Simulation summary

Within ωB97X-D3(BJ), the gas-phase ligand exchange Ti(CH3)2Cp2 + AlCl3 → Ti(CH3)Cp2Cl + Al(CH3)Cl2 is found to have a R_Ti–C (reacting bond in reactant 1) of 2.14 Å, a Mayer bond order (MBO) of the reactive Ti–C bond in the first reactant of 1.11, a q$_{Hirshfeld}$(Ti) in the first reactant of 0.34 e, a R_Al–Cl (reacting bond in reactant 2) of 2.07 Å, an Al-Cl Mayer BO (reacting bond, reactant 2) of 1.27 and a Hirshfeld charge of the aluminum atom in the second reactant of 0.54 e.